Simulation summary

tin(IV) oxide in P63mc, two-dimensional crystal, 5-layer | HSE06@PBE (remark: doubtful) | conduction band minimum below the vacuum level 6.19 eV; vs observed: SnO2 (P42/mnm): electron affinity 4.8 eV
ordered InTe0.25Se0.25S0.5 in Pm, two-dimensional crystal, 2-layer | rev-vdW-DF2 (remark: doubtful) | conduction band minimum below the vacuum level 5.31 eV
La2SO6 in C2/c, (001) surface, 4.0 Å film | LDA | conduction band minimum below the vacuum level 1.37 eV
α-cristobalite SiO2 in P41212, (100) surface, 7.6 Å film | GGA-PBE | conduction band minimum below the vacuum level 2.49 eV; vs observed: SiO2 (phase not stated): electron affinity 0.9 eV
MgCdCl4, sheet | GGA-PBEsol | conduction band minimum below the vacuum level 3.57 eV
ordered Mg0.5Zn0.5O, (010) slab, ~11 Å thick ({10-10} of the parent hexagonal lattice) | GGA-PBEsol | conduction band minimum below the vacuum level 3.49 eV
copper silver sulfide (010) in Cmcm, 13.7 Å slab | LAK | conduction band minimum below the vacuum level 4.16 eV
PtSSe, two-dimensional crystal | HSE (remark: doubtful) | conduction band minimum below the vacuum level 4.63 eV
Ga2AlN3 in P3m1, (11-20) surface, 6.3 Å film | LDA | conduction band minimum below the vacuum level 4.05 eV
aluminium monoselenide in C2/m, two-dimensional crystal, 2-layer | PBE0@PBE | conduction band minimum below the vacuum level 2.91 eV
CaF2, (010) film, about 8 Å thick | GGA-PBE | conduction band minimum below the vacuum level 2.28 eV
ordered In0.5Ga0.5S0.5Se0.5 in R3m, two-dimensional crystal, 3-layer | PBE+D3(BJ) (remark: doubtful) | conduction band minimum below the vacuum level 4.74 eV
ordered GaSe0.5S0.5 in P3m1, two-dimensional crystal, layer number N = 1 | PBE+D3(BJ) (remark: doubtful) | conduction band minimum below the vacuum level 3.70 eV
ordered W0.5Mo0.5Te2 in Pmma, two-dimensional crystal, layer number N = 1 | LDA | conduction band minimum below the vacuum level 4.05 eV
BiSbTe3 in C2/m, two-dimensional crystal, 2-layer | r2SCAN+rVV10 | conduction band minimum below the vacuum level 4.31 eV
Pb2ZrTiO6 in Amm2, (010) surface, 8.0 Å film | GGA-PBE | conduction band minimum below the vacuum level 2.56 eV